Calculated properties

1. TiN(111), with a full layer of O in the places of the next N, and H on one O in three, reaction OH* + H2 → H* + H2O, 0.93 nm² cell, gas at 10 Pa: transition-state theory on r2SCAN+rVV10 (remark: not checked against measurements) Arrhenius-form activation energy for release of the gaseous product from the surface at 250 °C 0.55 eV, log10 of the attempt frequency for desorption of the volatile product in s⁻¹ at 250 °C 15.5, log10 of the desorption rate constant of the gaseous product in s⁻¹ at 250 °C 10.3